YCu2Sb [P63/mmc] | GGA-PBEsol | formation energy from the elements -0.5 eV/atom
orthorhombic SnPbSi6C4Ge4 [Amm2, no. 38] | HSE (remark: doubtful: it includes the strain energy of another functional's geometry) | formation energy from the elements 0.4 eV/atom
tetragonal nickel(II) niobate [P42/mnm, no. 136] | HSE | formation energy from the elements -2.5 eV/atom
rhombohedral V6C3O [R3, no. 146] | WC (remark: doubtful: it includes the strain energy of another functional's geometry) | formation energy from the elements -0.8 eV/atom